With DFT-LDA, we obtain for As₄Se₂S₃ (C2/c, no. 15) (remark: doubtful) a hole mass (harmonic mean over directions) of 0.594 m_e.
With TASK, we obtain for Li₂BaSiO₄ (I4̄2m, no. 121) ((100) biaxial strain, ε = -2%) (remark: doubtful) a hole mass (harmonic mean over directions) of 1.214 m_e.
With SG4, we obtain for Ba₂Mg₂PBiO (Cm, no. 8) (remark: doubtful) a hole mass (harmonic mean over directions) of 0.296 m_e.
With GGA-PBEsol, we obtain for Pb₃STe₂ (P3m1, no. 156) a hole mass (harmonic mean over directions) of 0.362 m_e.
Calculations on KAgF₂ (Pmma, no. 51) with r²SCAN yield a hole mass (harmonic mean over directions) of 2.239 m_e.
Calculations on BaSrLaTaO₆ (Cm, no. 8) (uniaxially strained by -1.5% along [001]) with GGA-PBEsol (remark: doubtful) yield a hole mass (harmonic mean over directions) of 3.284 m_e.
With GLLB-SC, we obtain for Ba₃ZnAs₂O (P4/mmm, no. 123) (at p = 2 GPa) a hole mass (harmonic mean over directions) of 0.352 m_e.
Calculations on CsCdBiBr6 (P312) with TM (remark: doubtful) yield a hole mass (harmonic mean over directions) of 5.646 m_e.
Calculations on SrCa₃O₁₂ (C2, no. 5) with vdW-DF3-opt2 yield a hole mass (harmonic mean over directions) of 2.127 m_e.
Calculations on Cu₂CdSiTe₄ (Ama2, no. 40) with mBJ yield a hole mass (harmonic mean over directions) of 0.332 m_e and a median energy of the optical transitions of 3.941 eV.
Calculations on Na2PbI4 (Imma) with GGA-PBEsol yield a hole mass (harmonic mean over directions) of 0.149 m_e, a shear modulus (Hill average) of 9.61 GPa, a Young's modulus (Hill average) of 24.65 GPa, a Poisson's ratio (Hill average) of 0.282 and a longitudinal speed of sound in a polycrystal of 2.555 km/s.
Calculations on SrZrIrAl (F4̄3m, no. 216) with GGA-PBEsol yield a hole mass (harmonic mean over directions) of 0.311 m_e, a shear modulus (Hill average) of 26.45 GPa, a Young's modulus (Hill average) of 73.73 GPa, an elastic constant C11 of 169.8 GPa and an elastic constant C12 of 88.51 GPa.
With DFT-LDA, we obtain for RbKSe₅ (Cm, no. 8) a hole mass (harmonic mean over directions) of 0.427 m_e.
With GGA-PBEsol, we obtain for Lu₂Pt₂O₇ (Fd3̄m, no. 227) a hole mass (harmonic mean over directions) of 1.342 m_e and a median energy of the optical transitions of 5.405 eV.
Calculations on HgV2O6 (Amm2) with GGA-PBEsol (remark: doubtful) yield a hole mass (harmonic mean over directions) of 2.776 m_e.
Calculations on Cd3Zn3S4Se2 (C2/m) with MGGAC yield a hole mass (harmonic mean over directions) of 0.502 m_e.
Calculations on Cs₂MnF₆ (P3̄m1, no. 164) ((0001) biaxial strain, ε = -2%) with r²SCAN (remark: doubtful) yield a hole mass (harmonic mean over directions) of 7.842 m_e.
Calculations on YInAl₂N₄ (C2/m, no. 12) with GGA-PBEsol (remark: doubtful: two programs disagree under PBEsol) yield a hole mass (harmonic mean over directions) of 1.005 m_e.
Calculations on RbCrTe2O8 (P-3) with GGA-PBEsol (remark: doubtful: the gap is so narrow that the bands may be inverted) yield a hole mass (harmonic mean over directions) of 7.709 m_e.
With mTASK, we obtain for MgSnN2 (R-3m) a hole mass (harmonic mean over directions) of 0.895 m_e.
With GGA-PBEsol, we obtain for LuBiC₃N₆ (R3, no. 146) ((0001) biaxial strain, ε = -2%) a hole mass (harmonic mean over directions) of 1.600 m_e, an energy relative to the unstrained cell of 3.504 meV/atom and a mean in-plane stress, positive in tension of -1.527 GPa.
With TASK, we obtain for Li₂MgSnS₄ (I4̄, no. 82) a hole mass (harmonic mean over directions) of 0.964 m_e.
Calculations on SnClF3 (Cmcm) (at 3 GPa) with r²SCAN+D3(BJ) (remark: doubtful) yield a hole mass (harmonic mean over directions) of 3.181 m_e.
Calculations on C₇H₄NiO₂S₇ (C2/c, no. 15) (at p = 4 GPa) with r²SCAN yield a hole mass (harmonic mean over directions) of 2.926 m_e.